DFT results

Q: What does B3LYP-D4/C-PCM give for the initial TS of In–N bond oxidation in InCl2(H2O)–NH2 (InN cluster model) by H2O2 in aqueous solution (3 further explicit waters, etchant at 1 mol/L, multistep oxidation; at this point: In-O forms and H transfer)?
A: The In-N distance (bond to the leaving group) is 2.255 Å, the magnitude of the imaginary frequency is 931 cm-1, the In-O distance (forming bond) is 2.532 Å and the angle between the forming bond and the bond to the leaving group is 85 degrees.